Simulation summary

Within r2SCAN meta-GGA, CaIr in P6₃/mmc, #194 is found to have a reflectance (450 nm) of 44 %, a reflectance (550 nm) of 42 %, a reflectance (633 nm) of 37 % and a reflectance (650 nm) of 36 %. Rh₂Sc₂Zn in C2/c, #15 was studied in r2SCAN meta-GGA, where its reflectance (450 nm) equals 52 %, its reflectance (550 nm) equals 50 %, its reflectance (633 nm) equals 51 % and its reflectance (650 nm) equals 51 %. La2Pd6Si3 in P-62m was studied in r2SCAN meta-GGA, where its reflectance (450 nm) equals 54 %, its reflectance (550 nm) equals 51 %, its reflectance (633 nm) equals 53 % and its reflectance (650 nm) equals 54 %. Within r2SCAN meta-GGA, CuLa₂Pt₄Sb₃ in P-4m2, #115 is found to have a reflectance (450 nm) of 44 %, a reflectance (550 nm) of 46 %, a reflectance (633 nm) of 47 % and a reflectance (650 nm) of 47 %. GaRh₅Sc₂ in Pbam, #55 was studied in r2SCAN meta-GGA, where its reflectance (450 nm) equals 55 %, its reflectance (550 nm) equals 50 %, its reflectance (633 nm) equals 47 % and its reflectance (650 nm) equals 47 %. Within r2SCAN meta-GGA, Al₄GaRhY in P4/mmm, #123 is found to have a reflectance (450 nm) of 54 %, a reflectance (550 nm) of 52 %, a reflectance (633 nm) of 52 % and a reflectance (650 nm) of 51 %. Within r2SCAN meta-GGA, Ga₂Ir₃Mg₃ in Immm, #71 is found to have a reflectance (450 nm) of 47 %, a reflectance (550 nm) of 51 %, a reflectance (633 nm) of 54 % and a reflectance (650 nm) of 56 %. AgNi₂Ti₂ in P4/mbm, #127 was studied in r2SCAN meta-GGA, where its reflectance (450 nm) equals 54 %, its reflectance (550 nm) equals 52 %, its reflectance (633 nm) equals 54 % and its reflectance (650 nm) equals 54 %.